We ran MACE-MPA-0 (machine-learned potential) on MgCd2ZnO4 [Pm, monoclinic] (+1.2% (001) biaxial strain) and found that its energy relative to the unstrained cell is 1.393 meV/atom and its mean in-plane stress, positive in tension is 1.298 GPa.

When InCuGa2O4 [P-6m2, hexagonal] (-0.8% (10-10) biaxial strain) is calculated with DFT (PBE), the energy relative to the unstrained cell is 1.621 meV/atom and the mean in-plane stress, positive in tension is -2.653 GPa.

When Pt2NiCu9 [P4/mmm, tetragonal] (-2% (110) biaxial strain) is calculated with EAM (force field), the energy relative to the unstrained cell is 8.429 meV/atom and the mean in-plane stress, positive in tension is -5.933 GPa.

When Ti4Al2CN [P-3m1] (+0.75% biaxial strain in the (0001) plane) is calculated with PET-OMat-S (machine-learned potential), the energy relative to the unstrained cell is 1.461 meV/atom and the mean in-plane stress, positive in tension is 2.246 GPa.

When In5N2P2As [I-4m2, tetragonal] (+1% (001) biaxial strain) is calculated with DFT (PBEsol), the energy relative to the unstrained cell is 1.225 meV/atom and the mean in-plane stress, positive in tension is 0.957 GPa.

When CaCd2As2 [P-3m1, trigonal] (+3% (0001) biaxial strain) is calculated with LAK, the energy relative to the unstrained cell is 15.78 meV/atom and the mean in-plane stress, positive in tension is 3.090 GPa.

When GeZrO4 [P21/m] (+2% uniaxial strain along [010], other dimensions held) is calculated with rigid-ion Morse (force field) (remark: doubtful: it relaxed to a cell whose proportions differ from the given one's by over 8%), the energy relative to the unstrained cell is 7.015 meV/atom and the uniaxial stress, positive in tension is 9.133 GPa.

We ran DFT (PBEsol) on YBiSbO4Br [I4/mmm, tetragonal] (-0.75% (001) biaxial strain) and found that its energy relative to the unstrained cell is 1.443 meV/atom and its mean in-plane stress, positive in tension is -1.911 GPa.

We ran EAM (force field) on ordered W0.6Mo0.4 [C2/m, monoclinic] ((001) in-plane biaxial strain of +1.6%, no out-of-plane cell relaxation) and found that its energy relative to the unstrained cell is 16.52 meV/atom and its mean in-plane stress, positive in tension is 10.10 GPa.

We ran SevenNet-0 (machine-learned potential) on Pb2ZrTiO6 [Pmm2] (+0.5% biaxial strain in the (010) plane) and found that its energy relative to the unstrained cell is 0.295 meV/atom and its mean in-plane stress, positive in tension is 0.642 GPa.

We ran DFT (PBEsol) on WMo2Si6 [C222, orthorhombic] ((010) in-plane biaxial strain of +1.5%, no out-of-plane cell relaxation) and found that its energy relative to the unstrained cell is 10.13 meV/atom and its mean in-plane stress, positive in tension is 8.026 GPa.

We ran r2SCAN meta-GGA on PtNiGeSi [Pmn21, orthorhombic] (+2.25% (100) biaxial strain) (remark: doubtful: it includes the strain energy of another functional's geometry) and found that its energy relative to the unstrained cell is 5.093 meV/atom.

When VNiCu [Imm2, orthorhombic] (uniaxially strained by -1.5% along [001]) is calculated with PET-OMat-S (machine-learned potential), the energy relative to the unstrained cell is 1.854 meV/atom and the uniaxial stress, positive in tension is -3.595 GPa.

When BaCaTi2O6 [I-42m, tetragonal] (+1.2% (100) biaxial strain) is calculated with rigid-ion Morse (force field) (remark: doubtful), the energy relative to the unstrained cell is 3.762 meV/atom and the mean in-plane stress, positive in tension is 4.057 GPa.

We ran GFN1-xTB (tight binding) on TaW6 [Fmmm, orthorhombic] ((010) in-plane biaxial strain of +2%, no out-of-plane cell relaxation) and found that its energy relative to the unstrained cell is 27.93 meV/atom and its mean in-plane stress, positive in tension is 12.06 GPa.

When Ag7Cd [Cmmm, orthorhombic] (-1% (010) biaxial strain) is calculated with GFN1-xTB (tight binding), the energy relative to the unstrained cell is 0.862 meV/atom and the mean in-plane stress, positive in tension is -0.889 GPa.

When zinc-blende gallium nitride [F-43m, cubic] (+1.5% (001) biaxial strain) is calculated with DFT-LDA (remark: doubtful: it includes the strain energy of another functional's geometry), the energy relative to the unstrained cell is 14.97 meV/atom.

When TaNbTe4 [P-6m2] (-2% biaxial strain in the (0001) plane) is calculated with rev-vdW-DF2 (remark: doubtful), the energy relative to the unstrained cell is 9.085 meV/atom.

When GeSi7 [C2/m] (-0.75% biaxial strain in the (010) plane) is calculated with MACE-MPA-0 (machine-learned potential), the energy relative to the unstrained cell is 1.244 meV/atom and the mean in-plane stress, positive in tension is -1.321 GPa.

We ran SevenNet-0 (machine-learned potential) on Au3CuSn4 [C2/m] (-2% biaxial strain in the (001) plane) and found that its energy relative to the unstrained cell is 2.555 meV/atom and its mean in-plane stress, positive in tension is -0.904 GPa.

We ran PET-MAD-S 1.6 (machine-learned potential) on MgPt3N3F3 [Pm, monoclinic] (-2% (001) biaxial strain) and found that its energy relative to the unstrained cell is 13.11 meV/atom and its mean in-plane stress, positive in tension is -7.735 GPa.

When ordered Cd0.5Zn0.5Se [Cm, monoclinic] (-0.8% (001) biaxial strain) is calculated with Stillinger-Weber (force field), the energy relative to the unstrained cell is 1.158 meV/atom and the mean in-plane stress, positive in tension is -0.930 GPa.

When Sc2InAlN4 [C2/m, monoclinic] (uniaxially strained by +0.8% along [100]) is calculated with PET-OMat-S (machine-learned potential), the energy relative to the unstrained cell is 0.742 meV/atom and the uniaxial stress, positive in tension is 2.598 GPa.

When α-tungsten trioxide [P4/nmm, tetragonal] (-1% (100) biaxial strain) is calculated with PBE+SOC (remark: doubtful: it includes the strain energy of another functional's geometry), the energy relative to the unstrained cell is 6.707 meV/atom.

When BaSrHf2O6 [P4/mmm] (+2.4% uniaxial strain along [110], other dimensions held) is calculated with DFT (PBEsol), the energy relative to the unstrained cell is 7.137 meV/atom and the uniaxial stress, positive in tension is 7.447 GPa.

When Cu6GaBi [P-6m2, hexagonal] (-1% (0001) biaxial strain) is calculated with PET-OMat-S (machine-learned potential), the energy relative to the unstrained cell is 0.895 meV/atom and the mean in-plane stress, positive in tension is -1.000 GPa.

We ran DFT-LDA on copper(I) sulfide [Pn-3m, cubic] ((001) in-plane biaxial strain of +3%, no out-of-plane cell relaxation) and found that its energy relative to the unstrained cell is 15.98 meV/atom and its mean in-plane stress, positive in tension is 4.359 GPa.

We ran rigid-ion Morse (force field) on wurtzite MgO [P63mc] (+1.6% uniaxial strain along [0001]) and found that its energy relative to the unstrained cell is 0.410 meV/atom and its uniaxial stress, positive in tension is 0.758 GPa.

We ran PET-MAD-S 1.6 (machine-learned potential) on Cs2MgH2F2 [I4/mmm, tetragonal] (uniaxially strained by -3% along [001]) and found that its energy relative to the unstrained cell is 2.010 meV/atom and its uniaxial stress, positive in tension is -1.197 GPa.

When MoFeAl6 [C2/m, monoclinic] (+2.4% (100) biaxial strain) is calculated with MACE-MPA-0 (machine-learned potential), the energy relative to the unstrained cell is 13.35 meV/atom and the mean in-plane stress, positive in tension is 5.921 GPa.

We ran MEAM (force field) on Fe3Co2 [I4/mmm, tetragonal] (+0.75% (001) biaxial strain) and found that its energy relative to the unstrained cell is 0.747 meV/atom and its mean in-plane stress, positive in tension is 1.379 GPa.

When In3P2As [Imm2, orthorhombic] (uniaxially strained by +1.5% along [100]) is calculated with GFN1-xTB (tight binding), the energy relative to the unstrained cell is 1.133 meV/atom and the uniaxial stress, positive in tension is 0.903 GPa.